First-principles data

Compound, Case, Theory, Mean bond length from Te to F [Å], Mean bond length from Te to hydroxide [Å], Mean bond length from Te to water [Å], Number of hydrogen bonds donated to the outer waters, Number of hydrogen bonds accepted from the outer waters
aqueous-phase [TeF3(OH)(H2O)], "square pyramidal, singlet", B3LYP-D4/C-PCM with 12 explicit outer waters, 2.041, 1.925, 2.338, 3, 2